Computed values

1. Ge1 Ni2 Si1 Zr1 in I4mm, #107: r2SCAN density of states within about 0.4 eV of the Fermi level 0.595 states/eV per atom
2. O2 Sn1 in Fd-3m, #227: RPA@r²SCAN formation energy -1.66 eV per atom; vs experiment: O2 Sn1 (tetragonal, P42/mnm): formation enthalpy = -581 kJ/mol (293 K)
3. Ag1 Cs2 Cu1 Te2 in P-6m2, #187: PBEsol lowest optical phonon at the zone centre (negative if imaginary) 35.76 cm⁻¹
4. Cd1 Se4 Zn1 in P2_1/c, #14: PBEsol (remark: doubtful) static dielectric constant 22.5
5. Au1 Ni2 in P-3m1, #164: LDA density of states within about 0.2 eV of the Fermi level 1.603 states/eV per atom, mean Fermi velocity 2.147 10⁵ m/s, spin polarisation near the Fermi level -74.33 %, largest spin moment on one atom 0.595 μB
6. Mg1 Se2 Zn1 in P3m1, #156, +3% uniaxial strain along [0001]: r2SCAN volume 24.8 Å³ per atom
7. Al1 Fe2 Re1 in F-43m, #216, on the lattice of MnFe2Al: SevenNet-0 (machine-learned potential) shear modulus (Hill average) 31.79 GPa, Young's modulus (Hill average) 91.13 GPa, elastic constant C11 232.9 GPa, elastic constant C12 226.0 GPa, elastic constant C44 90.14 GPa, Poisson's ratio (Hill average) 0.433
8. NaCuC2 in P4/mmm: PBEsol electron effective mass 0.34 electron masses